Calculated properties

formula  space group  method  result
rhombohedral Zn5CdMg2S8  R3m  DFT (PBE)  orientationally averaged effective hole mass (harmonic average) 0.648 mₑ
monoclinic Al2In4P5Sb  Cm  DFT (r2SCAN)  D_calc 4.333 g/cm3; average nearest-neighbor distance ⟨dNN⟩ 2.484 Å; lattice parameter along the a axis 21.57 Å; lattice parameter b 4.142 Å; c 7.188 Å; angle between the a and c axes of the conventional cell 109.5 °